First-principles data

formula  space group  theory  result
rhombohedral Ba2CoB6O12  R-3  r2SCAN+U  hole mass (in the ab plane) 8.9 m_e
orthorhombic Cs5NbS4F2  Amm2  r2SCAN+rVV10  hole mass (along b) 33 m_e; hole mass (along c) 48 m_e
orthorhombic HfFeH3  Cmcm  r2SCAN  hole mass (along c) 2.6 m_e; hole mass (along b) 5.5 m_e; hole mass (along a) 11 m_e
orthorhombic HgZnTe2  Pmn21  r2SCAN+rVV10  hole mass (along a) 0.14 m_e; hole mass (along b) 1.1 m_e; hole mass (along c) 1.1 m_e
MgAl2TeS6  C2/c  r2SCAN  hole mass (at 11° from [101]) 0.75 m_e; hole mass (along b) 2.6 m_e; hole mass (at 23° from [10−1]) 2.7 m_e
trigonal TaVI6  P-31m  r2SCAN+U+rVV10  hole mass (in the ab plane) 2.8 m_e; hole mass (along c) 0.51 m_e
KVH2Cl8  P-1  r2SCAN+rVV10  hole mass (at 12° from [1−10]) 1.9 m_e; hole mass (at 11° from [110]) 2.3 m_e; hole mass (normal to the ab plane) 28 m_e
orthorhombic Tb2O2(CO3)  Cmcm  r2SCAN  hole mass (along c) 1.1 m_e; hole mass (along b) 2.0 m_e; hole mass (along a) 3.1 m_e
CsPaP2  R-3m  r2SCAN+rVV10  hole mass (in the ab plane) 1.1 m_e; hole mass (along c) 2.3 m_e
Na5AgP2  P63/mmc  r2SCAN  hole mass (in the ab plane) 1.8 m_e; hole mass (along c) 1.9 m_e
tetragonal GaPaS4  I41/amd  r2SCAN  hole mass (in the ab plane) 1.1 m_e; hole mass (along c) 0.84 m_e
tetragonal Ca4Se3S  P4/mmm  r2SCAN+rVV10  hole mass (in the ab plane) 0.66 m_e; hole mass (along c) 1.1 m_e
tetragonal SrCu2F8  I422  r2SCAN  hole mass (in the ab plane) 5.9 m_e
orthorhombic Na2BaH4  Cmcm  r2SCAN+rVV10  hole mass (along a) 1.4 m_e; hole mass (along b) 1.7 m_e; hole mass (along c) 11 m_e
orthorhombic GaTi2V2Se8  Imm2  r2SCAN  hole mass (along a) 3.9 m_e; hole mass (along c) 4.3 m_e; hole mass (along b) 5.0 m_e
orthorhombic Ba3Sb4  Fdd2  r2SCAN+rVV10  hole mass (along a) 0.98 m_e; hole mass (along c) 1.3 m_e; hole mass (along b) 5.0 m_e